Calculated properties

Crystal & Theory & Result \\
\hline
Σ5 CSL boundary in Cu with a (210) boundary plane & DFT (r2SCAN) & grain boundary energy 1.01 J/m^2; grain-boundary free volume 0.339 angstrom; grain boundary specific resistivity 0.141 fΩ m² \\
a Σ5(310) grain boundary in Mo & r²SCAN (VASP, on a learned potential's structure, cutoff ev: 450, mesh ang: 45, semicore: True) & grain boundary energy 1.85 J/m^2 \\